Calculated properties

Q: What does r²SCAN+rVV10 give for a neutral Mn vacancy (V_Mn) in TiMnGaC (P6̄m2) (32 atoms per supercell)?
A: The N(E) within ~0.4 eV of EF is 0.464 states/eV per atom, the spin polarization around the Fermi energy is 15.11 %, the total spin magnetic moment of the cell is 14.09 Bohr magnetons and the largest atomic spin magnetic moment is 2.429 Bohr magnetons.

Q: What does rev-vdW-DF2 give for W₃Se₅Te (Cm)?
A: The formation energy is -0.46 eV per atom.

Task: estimate the MS2 result for a substitutional In impurity at the Sn site (In_Sn) (site 1 of 3) in Si₄GeSn₃ (P3m1) (with 16.7% indium).
Answer: N(E) within ~0.4 eV of EF 0.152 states/eV per atom

Q: What does r²SCAN+D3(BJ)-ATM give for InGaS₂Se (Cmc2₁)?
A: The atomic volume is 23.5 Å³/atom.